Simulation summary

Sb$_{2}$S$_{3}$, 2D sheet, +2.4% uniaxial strain along the shortest lattice vector / PBE / electron affinity 5.35 eV
TaWS$_{3}$Se, 2D sheet, -2% in-plane uniaxial strain perpendicular to the shortest lattice vector / PBEsol (remark: doubtful) / work function 5.62 eV
K6ZnSe4 (P63mc), +1.5% biaxial strain in the (0001) plane / HSE06@PBE / calculated minimum direct energy gap 2.448 eV
CsVMo$_{2}$O$_{8}$ (P-3m1), shear strain of +4.5% between the [11-20] and [0001] directions / PBEsol / net magnetic moment μ 0.17 μB/atom
SbP$_{4}$TaO$_{10}$ (Pc) / PBE (remark: doubtful) / directional harmonic mean hole mass ⟨1/m$_{h}$*⟩⁻¹ 1.688 m0
CuZnS$_{2}$ (P-6m2) / r2SCAN+D3(BJ) / density of states within about 0.4 eV of the Fermi energy 0.303 states/eV per atom / spin polarization near E$_{F}$ 12.93 % / largest local magnetic moment (spin contribution) 0.353 Bohr magnetons
H$_{12}$CuSnN$_{2}$O$_{6}$ (P-1), -3% equibiaxial strain in (100) / PBEsol+D3 / directional harmonic mean hole mass ⟨1/m$_{h}$*⟩⁻¹ 2.427 m0 / largest local magnetic moment (spin contribution) 0.583 Bohr magnetons
ZrNb$_{4}$C$_{2}$N$_{3}$ (R-3m) / PBE / ρ$_{calc}$ 7.770 g/cm³ / nearest-neighbor distance averaged over all atoms 2.221 Å / length of lattice vector a 3.176 Å / c 38.82 Å / avg. NN distance at the Zr site (6 neighbors) 2.321 Å
ordered GaP$_{0.5}$As$_{0.25}$Sb$_{0.25}$ (I-4) / PBEsol / conduction-band effective mass 0.06 m0
Ge4ScBi3Te10 (Pm), +1.5% biaxial strain in the (001) plane / r2SCAN+rVV10 / calculated minimum direct energy gap 0.533 eV
ordered Sc$_{0.5}$In$_{0.5}$N (P4/mmm), under uniaxial strain of +1% in the [001] direction / PET-MAD-S 1.6 (machine-learned potential) / lowest zone-center optical phonon frequency (negative if imaginary) 169.0 cm-1
PbZnTe$_{2}$ (R-3m) / PBE (remark: doubtful: it includes the strain energy of another functional's geometry) / heat of formation -0.24 eV per atom
ordered Cd$_{0.625}$Zn$_{0.375}$S$_{0.875}$Se$_{0.125}$ (R3m) / PET-MAD-S 1.6 (machine-learned potential) (remark: without LO-TO splitting) / highest optical phonon frequency at Γ 337 cm-1
LaBiAl2O6 (P4/mmm) / SevenNet-0 (machine-learned potential) / V/N 10.9 Å³/atom
Zr$_{2}$WTiSi$_{4}$ (Pm), under uniaxial strain of -0.8% in the [100] direction / vdW-DF-C09 / density of states within about 0.2 eV of the Fermi energy 0.544 states/eV per atom
CuPt-ordered In$_{0.5}$Ga$_{0.5}$P, -1.5% equibiaxial strain in (0001) / GFN1-xTB (tight binding) / lowest zone-center optical phonon frequency (negative if imaginary) 52.25 cm-1